Formula	Space group	Case	Theory	Remark	WF [eV]
CaLaS2	-	(110) film, about 12 Å thick ({100} on the underlying cubic axes)	HSE06	-	1.75
Pt4PdAu (1 0 1) surface	P4/mmm	slab thickness = 10.8 Å	vdW-DF2	-	5.59
Zr4Ag3 (1 0 0) surface	I4/mmm	slab thickness = 5.0 Å	r2SCAN+SOC	-	3.48
MoPt2-type WPt2 (0 1 0) surface	-	slab thickness = 7.9 Å	LDA	-	5.50
Mn2Ni4Zn3 (0 0 1) surface	C2/m	slab thickness = 22.1 Å	PBEsol	-	4.37
Pt3SSe3Te2 (0 1 0) surface	Cm	slab thickness = 7.8 Å	r2SCAN	-	5.18
LaIrAuGa2	P4/nmm	(100) surface, 8.6 Å film	r2SCAN	-	3.66
PtCuAl	-	(110) film, about 8 Å thick, with Ni for the outermost Cu	HSE06	-	4.60
Bi5Se8 (0 0 1) surface	F-43m	slab thickness = 11.9 Å	r2SCAN	-	5.38
TaAs2 (0 1 0) surface	C2/m	slab thickness = 8.4 Å	HSE06	doubtful	4.71
Hf4CuZn3 (1 1 0) surface	P4/mmm	slab thickness = 9.1 Å	HSE06	-	4.29
MgB2	-	(10-11) film, about 11 Å thick	HSE06	-	3.40
Ca4Sb2N	I4/mmm	(100) surface, 4.7 Å film	PBEsol	-	3.84
Ba2CoN2	-	(001) thin film, film thickness ~13 Å, plane indexed on the ordered lattice, O replacing the outermost N atoms	r2SCAN	doubtful: the run may have ended in a false, metastable or unconverged electronic or spin state	1.69
ScAgZn2 (1 1 0) surface	Fm-3m	slab thickness = 4.5 Å	LDA	-	4.35
ordered Sn0.4Si0.2Ge0.4 (1 0 0) surface	C2/m	slab thickness = 9.4 Å	vdW-DF-cx	-	4.27
Mg4ZnSn3 (1 1 0) surface	P4/mmm	slab thickness = 11.3 Å	HISS	-	3.96
MgYPd	Pnma	(001) surface, 4.3 Å film	HSE06	doubtful	2.61
NpI3 (0001) surface	P63/m	slab thickness = 6.8 Å	PBEsol+SOC	not the ground state; doubtful	4.67
MoRu4Al3 (1 0 0) surface	I4/mmm	slab thickness = 8.5 Å	HISS	-	4.81
Pt3Pd (0001) surface	P63/mmc	slab thickness = 4.6 Å	HISS	doubtful	5.57
CaPtGa2	-	(010) thin film, approx. thickness 10 Å, Sr instead of the outermost Ca	PBEsol	-	2.36
Ti3AlO (1 1 0) surface	Cmcm	slab thickness = 5.8 Å	r2SCAN+D3(BJ)	-	3.57
ordered PdIn0.75Al0.25 (1 1 0) surface	P4/mmm	slab thickness = 11.1 Å	PBEsol	-	4.62
SrMg2InGe (1 0 0) surface	I4mm	slab thickness = 4.5 Å	r2SCAN	-	3.10
Cr2Mn (10-10) surface	P-3m1	slab thickness = 10.2 Å	HSE06	-	4.18
Hf2PdCu	P4/mmm	(110) surface, 6.9 Å film	HISS	-	4.03
NbRu5Si4	P4/mmm	(110) surface, 6.2 Å film	r2SCAN	-	4.70
In2AlN3	P-3m1	(10-10) surface, 5.4 Å film	HSE06	-	5.33
MgTaRu2 (1 1 0) surface	Fm-3m	slab thickness = 4.4 Å	r2SCAN	-	4.44
ZrRh3Ge2	P63/mmc	(10-10) surface, 11.0 Å film	vdW-DF3-opt1	-	4.82
Zr8Cu (0 0 1) surface	I4/mmm	slab thickness = 4.2 Å	r2SCAN	-	3.67